First-principles data

HSE06 run on O vacancy plus added NH near the interface between amorphous SiO₂ and the amorphous InGaZnO₄ beneath it, 0.8 Å deep in a-InGaZnO₄, measured from interface 1 (remark: one site in one model; a metastable level; includes a wider rearrangement of the stack; this method missed its lab check) finished: transition level above valence band of amorphous InGaZnO4 (+2/+1) = 1.69 eV
RPBE at r2SCAN's lattice run on 4H-SiC [P63mc], interstitial C next to interstitial C, 4H polytype, charge 0, Cs symmetry, local vibrational mode: the 2nd highest of 7, shared by the defect's C and C finished: harmonic wavenumber = 1341 cm-1
scalar-relativistic LDA run on free pair of neutral zirconium and lanthanum atoms, zero of energy at infinitely separated atoms, lowest electronic state obtained (remark: not checked against measurements) finished: interaction energy (2.4 Å apart) = -4.392 eV
r2SCAN+rVV10 run on wurtzite GaN with Gd on 50% of the cation sites, stress-free, one quasi-random Ga24Gd24N48 cell finished: density = 7.205 g/cm³, effective polar phonon frequency (perpendicular to c) = 395 cm-1, effective polar phonon frequency (along c) = 355 cm-1